Within r2SCAN on an unrelaxed geometry taken from a crystal, gaseous Co(tBu-amd)2 (from the crystal with space group Aea2, 2 formula units per primitive cell) is found to have an energy of the S = 1/2 state relative to the S = 3/2 state of 80 kJ/mol and an energy of the S = 5/2 state relative to the S = 3/2 state of 320 kJ/mol.

Within ωB97X-D3(BJ), gaseous Ga(vinyl)3⁻ (doublet, anion of: trivinylgallium) is found to have a Hirshfeld charge on the Ga atom of 0.15 e, a Hirshfeld charge on each vinyl ligand of -0.39 e, a Hirshfeld spin population on the Ga atom of 0.61 and a Hirshfeld spin population on each vinyl ligand of 0.13.

polar orthorhombic HfO₂ containing Si on 6.25% of cation sites and uncompensated V_O on 3.12% of O sites (σ = 0, Hf₃₀Si₂O₆₂ SQS (one configuration), monodomain, direction 1 = longest axis, direction 3 = +P defined from the fluorite structure) was studied in DFT-LDA (remark: not checked against measurements), where its piezoelectric constant d33 equals -4.0 pm/V, its piezoelectric constant d31 equals -0.7 pm/V, its piezoelectric constant d32 equals -0.6 pm/V, its piezoelectric constant d15 equals -0.9 pm/V, its piezoelectric constant d24 equals 9.3 pm/V and its piezoelectric constant d33,f of a clamped film (along c) equals -4.53 pm/V.

Within hybrid DFT (HSE06), Mn at an interstitial site in baddeleyite-type hafnium oxide (remark: a lower state may be missing; less sure for a partly filled d or f shell; a charge may not be stable; the carriers may be the host's own; the host's gap may be too narrow; this method missed its lab check) is found to have a transition level above valence band (+4/+3) of 0.12 eV and a transition level below conduction band (+4/+3) of 5.57 eV.

Within r2SCAN on r2SCAN+rVV10 geometries, a freestanding (100)-oriented rutile SnO₂ (P42/mnm) film 6 cation layers thick (2×1 cell, with 1 × (O replaced by 2 F) on each face per 30 Å² cell) (remark: not checked against measurements) is found to have a surface energy (mean of both faces, relative to the crystal and free HF and H2O at 0 K) of 0.7 J/m2, an energy relative to the bulk rutile (P42/mnm) phase and free HF and H2O at 0 K of 211.0 meV per cation, an energy change from the bare film (per O replaced by 2 F, taking up HF and giving off H2O, negative if favorable) of -1.490 eV and a magnitude of the difference between its faces' vacuum levels of 0.00 eV.

gaseous C4H2 (name: butadiyne) was studied in binary-encounter-Bethe (BEB) theory on Hartree-Fock orbitals with an ωB97M-V threshold (remark: not checked against measurements), where its electron-impact ionization rate coefficient (Maxwellian electrons, kT = 2 eV) equals 2.5e-16 m³/s, its electron-impact ionization rate coefficient (Maxwellian electrons, kT = 3 eV) equals 2e-15 m³/s, its electron-impact ionization rate coefficient (Maxwellian electrons, kT = 5 eV) equals 1.2e-14 m³/s and its electron-impact ionization rate coefficient (Maxwellian electrons, kT = 10 eV) equals 5.8e-14 m³/s.

Cu on the Be site in wurtzite beryllium oxide was studied in DD-RSH-CAM, where its distance from the Cu atom to its nearest neighbour, O (charge +2) equals 1.80 Å, its displacement of the Cu atom from the lattice site (charge +2) equals 0.10 Å, its distance from the Cu atom to its nearest neighbour, O (charge +1) equals 1.80 Å, its displacement of the Cu atom from the lattice site (charge +1) equals 0.14 Å, its distance from the Cu atom to its nearest neighbour, O (charge 0) equals 1.85 Å and its displacement of the Cu atom from the lattice site (charge 0) equals 0.02 Å.

Within r2SCAN with semicore states, a Zn atom (bonded to 4 O at 1.97 to 2.00 Å) in amorphous GaZnO_x (Ga/Zn = 1/5) (defect-free quenched configuration #1) (remark: such values missed their lab check; a learned potential made the glass) is found to have a quadrupole coupling C_Q of ⁶⁷Zn of 11.6 MHz.

Within RPBE ΔSCF on r2SCAN+rVV10 geometries, a Cl atom (bonded to Mo, and to Ni of the surface) of intact adsorbed MoOCl4 on clean NiSi(010) surface (indexed in Pnma with b as the shortest axis) (at a coverage of 0.89/nm²) (remark: not checked against measurements; the thin slab distorts; the surface is metastable, as it has a lower form; at best metastable, as a reacted form is lower) is found to have a core-level Cl 2p3/2 binding-energy shift (relative to Cl bonded to Mo in gaseous MoOCl4, after adding the adsorbate-free surface's work function) of -2.78 eV.

Within DLPNO-CCSD(T)/CBS//B3LYP-D4 plus ωB97M-V/SMD solvation, Si-N bond scission by aqueous HF in Si(NH₂)₂F-NHSiH₃ (a model cluster for Si3N4) (explicit solvation by 3 further H2O, 1 mol dm⁻³ etchant, by an associative mechanism) (remark: this method missed its lab check; in ωB97M-V/SMD it lies below a neighboring minimum, so is no barrier from that side) is found to have a Gibbs energy of the fourth transition state relative to the separated reactants (H transfer, 25 °C) of -36.4 kJ/mol.

an isolated pair of neutral Li and N atoms (lowest electronic state found, classical scattering by the repulsive part of the potential, by centre-of-mass energy) was studied in scalar-relativistic LDA (remark: not checked against measurements), where its momentum-transfer cross section (at 100 eV) equals 0.724 Å², its momentum-transfer cross section (at 300 eV) equals 0.329 Å², its momentum-transfer cross section (at 1000 eV) equals 0.112 Å² and its momentum-transfer cross section (at 3000 eV) equals 0.0306 Å².

Migration of the Ru_Ti–V_Ti pair in α-titanium (space group P6₃/mmc) (path: the lowest for long-range travel) was studied in DFT (r2SCAN) (remark: a rival form or path lies close; the same calculation in PBEsol missed its lab check), where its migration volume (positive if pressure raises the barrier) equals 0.0 Å³, its slope of the migration barrier with tensile biaxial strain in the (001) plane equals 9 meV/%, its slope of the migration barrier with tensile strain under uniaxial stress along [100] (minimum over orientations) equals -29 meV/% and its slope of the migration barrier with tensile strain under uniaxial stress along [100] (maximum over orientations) equals 47 meV/%.